PBEsol run on CdPbO3 (space group R-3) finished: lowest optical-branch frequency at the BZ center (negative for an imaginary mode) = 86.15 cm^-1
r2SCAN run on delafossite AgAlO2 (space group R-3m) finished: lowest optical-branch frequency at the BZ center (negative for an imaginary mode) = 95.73 cm^-1, average lattice thermal conductivity at 300 K = 43.82 W/m·K, lattice thermal conductivity perpendicular to the c axis at 300 K = 46.11 W/m·K, c-axis phonon thermal conductivity κph at T = 300 K = 39.24 W/m·K, isotopically pure lattice thermal conductivity κ_pure at 300 K, averaged over x, y and z = 44.34 W/m·K
PET-OMAD-S (machine-learned potential) run on IrRuCaAs2 (space group I-4m2) finished: lowest optical-branch frequency at the BZ center (negative for an imaginary mode) = 110.1 cm^-1
HSE06 run on Sn2GeC9 (space group P3m1) finished: lowest optical-branch frequency at the BZ center (negative for an imaginary mode) = -72.12 cm^-1
optB88-vdW run on Ge3S5Se (space group Cm), +3% (001) biaxial strain finished: lowest optical-branch frequency at the BZ center (negative for an imaginary mode) = 64.90 cm^-1
PBEsol run on InZn3La (space group I4mm) finished: lowest optical-branch frequency at the BZ center (negative for an imaginary mode) = 32.26 cm^-1
HSE06 run on Zr2N2Se (space group P63/mmc), (0001)-plane biaxial strain: +1%, cell clamped out of plane finished: lowest optical-branch frequency at the BZ center (negative for an imaginary mode) = 69.69 cm^-1
HSE06 run on AlGaZn2Zr2 (space group P-6m2) finished: lowest optical-branch frequency at the BZ center (negative for an imaginary mode) = 67.28 cm^-1
PBEsol run on Ag3ZnPt4La2 (space group C222) finished: lowest optical-branch frequency at the BZ center (negative for an imaginary mode) = 36.71 cm^-1
PBEsol run on PtRh2Co (space group I-4m2) finished: lowest optical-branch frequency at the BZ center (negative for an imaginary mode) = 153.9 cm^-1
PBEsol run on NbHf2Zr3N6 (space group P3m1) finished: lowest optical-branch frequency at the BZ center (negative for an imaginary mode) = 79.20 cm^-1
MACE-MPA-0 (machine-learned potential) run on Al2In3N2Sb3 (space group R3m) finished: lowest optical-branch frequency at the BZ center (negative for an imaginary mode) = 26.26 cm^-1